GeHfNa2O5 in P2_1/c (no spin) was studied in r2SCAN, where its atomic volume equals 13.0 Å^3/atom.
AlGeMn4Sn in P4mm was studied in r2SCAN, where its atomic volume equals 15.8 Å^3/atom.
Ba3O5Zn2 in C2/c was studied in r2SCAN, where its atomic volume equals 17.7 Å^3/atom.
Sb2TeTl2 in R-3m was studied in r2SCAN+rVV10, where its atomic volume equals 32.8 Å^3/atom.
MoNbS5Zr in Cmc2_1 was studied in r2SCAN+rVV10, where its atomic volume equals 19.2 Å^3/atom.
Within r2SCAN, La2PrScSe6 in Pnnm (no spin) is found to have an atomic volume of 26.5 Å^3/atom.
Zr2GaC in P63/mmc was studied in r2SCAN, where its atomic volume equals 17.0 Å^3/atom.
Within r2SCAN, As16O41 in P1 is found to have an atomic volume of 12.2 Å^3/atom.
Hf3Sn in Pm-3m was studied in r2SCAN, where its atomic volume equals 21.5 Å^3/atom.
Within r2SCAN+rVV10, MoSbS4 in P-1 (no spin) is found to have an atomic volume of 22.4 Å^3/atom.
FeNb2 in Pmmm was studied in PBEsol, where its atomic volume equals 15.1 Å^3/atom.
Within r2SCAN+rVV10, Be3P2 (beryllium phosphide) in I-42d is found to have an atomic volume of 13.1 Å^3/atom.
Zn3WO6 in P1 was studied in r2SCAN, where its atomic volume equals 11.7 Å^3/atom.
Within r2SCAN, Ca2CuIn in I4/mmm is found to have an atomic volume of 25.5 Å^3/atom.
Within r2SCAN, AgAuCuNaS2 in I-4m2 is found to have an atomic volume of 19.7 Å^3/atom.
Within r2SCAN+U+rVV10, CCoFO3 in P-1 is found to have an atomic volume of 11.4 Å^3/atom.